Crystal	Space group	Method	C33 [GPa]	C44 [GPa]	C66 [GPa]	measured
KPb$_{2}$Cl$_{5}$	P2$_{1}$/c	rVV10	39.5	12.7	15.9	-
Ni$_{2}$Si	Pnma	HSEsol	397	70.7	100	-
α-Dy	-	vdW-DF2	80.8	23.0	23.1	C33 78.6 GPa (hexagonal, single crystal, 298 K), C44 24.27 GPa (α, hcp, single crystal, 298 K, adiabatic), C66 26.4 GPa (hexagonal, single crystal, 4.2 K)
Cr$_{2}$GaC	P6$_{3}$/mmc	r²SCAN+D3	294	107	86.1	-
MgCr2O4	Cmcm	MS2	381	132	130	-
rock-salt TiC	-	PBEsol	559	174	174	C44 178.8 GPa
NiO	Fm-3m	r²SCAN+D4	414	81.7	81.7	C44 105 GPa (NaCl-type, 296 K)
IrAs3	Im-3	r²SCANh	299	97.4	97.4	-